First-principles data

Task: estimate the r²SCAN result for a Ga atom (neighbours O at 1.85, 1.85, 1.87 and 1.87 Å; nearest metal Ga at 3.03 Å; 3.84 Å from the defect) at interstitial H (charge +1; as a hydroxyl; nearest metals Zn at 2.2 Å, Zn at 2.4 Å, In at 2.5 Å, Ga at 2.7 Å and Ga at 2.8 Å) in non-crystalline InGaZnO4 (remark: such values missed their lab check; a learned potential made the glass).
Answer: NQCC C_Q for Ga-71 14.6 MHz and electric-field-gradient (EFG) asymmetry η 0.78